Computed values

r²SCAN+rVV10 with HSE06 band edges run on I4/mmm TaNi2(110) on P-3m1 TiS2(0001) (remark: this method failed a lab check: a barrier's change between two metals on one substrate) finished: electron injection barrier = 0.23 eV, hole injection barrier = 0.38 eV
r²SCAN+rVV10 run on Pm-3m TbZn(110) on P-4m2 InGaP2(100) [zincblende (110)] (remark: this method failed a lab check: work of separation) finished: work of separation = 2.01 J/m2
r²SCAN+rVV10 run on P41212 silica(001)/Im-3m molybdenum(100) interface (remark: an idealized interface; this method failed its lab check) finished: clamped-ion inverse interface capacitance = -2.0 m²/F, EOT increase with ions held fixed = -0.7 angstrom
r²SCAN+rVV10 with HSE06 band edges run on I-42d copper indium diselenide (110)/F-43m aluminum arsenide (110) finished: valence-band edge of CuInSe2 above that of AlAs = 0.21 eV
r²SCAN+rVV10 run on platinum(111) on a FeSi-structured cobalt monosilicide (110) substrate finished: equilibrium interface separation deq = 1.36 angstrom
r²SCAN+rVV10 with HSE06 band edges run on P-4m2 InGaAs2(112) [zincblende (110)] on P21/c Pb2O3(10-1) finished: valence-band edge of InGaAs2 above that of Pb2O3 = 1.53 eV, conduction-band edge of InGaAs2 above that of Pb2O3 = 0.10 eV
r²SCAN+rVV10 with HSE06 band edges run on film of C2/m CuAl(11-2) on Fddd indium oxyfluoride (101) (remark: this method failed a lab check: a barrier's change between two metals on one substrate) finished: electron injection barrier = -0.09 eV, hole injection barrier = 3.24 eV
DFT (r2SCAN) run on Sb in Ta at 750 K finished: ΔG_seg at grain boundaries = -0.707 eV, lowest site segregation energy ΔE_seg = -0.559 eV, solute relaxation volume = 2.535 Å3
r²SCAN+rVV10 run on Pnma dicalcium stannide (100)/P63mc gallium nitride (10-10) interface finished: work of separation = 1.68 J/m2, shortest film–substrate distance = 2.33 angstrom, interface dipole = -1.52 eV
DFT (r2SCAN) run on crystalline vanadium trialuminide gate electrode on alumina, interfacial oxygen 7 nm⁻² (remark: a learned potential made the glass; this method failed its lab check) finished: effective work function = 3.883 eV
r²SCAN with HSE06 band edges run on gallium nitride (000-1) covered by Hf2Ga (remark: this method failed its lab check) finished: electron injection barrier = 1.29 eV, hole injection barrier = 1.86 eV
HSE06+SOC run on junction between magnesium telluride and Mg0.3125Cd0.6875Te, coherently strained to (001)-oriented CdTe finished: conduction-band edge of Mg0.3125Cd0.6875Te above that of MgTe = -0.734 eV, valence-band edge of MgTe above that of Mg0.3125Cd0.6875Te = -0.475 eV, theoretical bandgap of MgTe = 2.935 eV, theoretical bandgap of Mg0.3125Cd0.6875Te = 1.725 eV
DFT (r2SCAN) run on type-B CoSi2(111)/Si(111) interface with Al substituted for Si, areal density 1.95 × 10¹⁴ cm⁻² (remark: an idealized interface; this method failed its lab check) finished: ΦBn = 0.54 eV, hole barrier height = 0.24 eV
DFT (r2SCAN) run on antimony substituted for germanium or silicon at the interface of Si0.5Ge0.5 grown on Si(111), areal density 1.95 × 10¹⁴ cm⁻² (remark: the alloy is an ordered stand-in) finished: ΔE_seg (bulk Si → interface) = 0.01 eV, ΔE_seg (Si0.5Ge0.5 bulk → interface) = -0.07 eV, E(impurity in Si0.5Ge0.5) − E(impurity in Si) = 0.08 eV
dielectric-dependent PBE0 run on Sc0.6Mg0.4O1.3 on a gallium nitride substrate (remark: a learned potential made the glass) finished: theoretical insulator band gap = 6.054 eV
HSE06+SOC run on junction between Hg0.4375Cd0.1875Mg0.375Se0.9375Te0.0625 and Ga0.875In0.125Sb, coherently strained to (110)-oriented GaSb finished: valence-band edge of Hg0.4375Cd0.1875Mg0.375Se0.9375Te0.0625 above that of Ga0.875In0.125Sb = -1.348 eV, theoretical bandgap of Hg0.4375Cd0.1875Mg0.375Se0.9375Te0.0625 = 1.149 eV, theoretical bandgap of Ga0.875In0.125Sb = 0.470 eV